DFT results

Crystal; System; Method; Remark; Harmonic wavenumber [cm-1]
hydroxylated (101) face of α-cristobalite SiO₂ with 4.9 OH nm⁻² present as single silanols; "band of the bend of OH bonded to Si (mixed with the Si-O stretch of OH bonded to Si; motion of the slab's own bonds; one mode per cell) at the reacting site before the step O-SiMe3* + SiH(NMe2)3 → O-SiH(NMe2)2* + SiMe3(NMe2) (earlier: SiMe3(NMe2) binds at O-H and loses NMe2 as HNMe2), 1.6 nm² per periodic cell"; GGA-PBEsol; such values missed their lab check in r2SCAN+rVV10; 988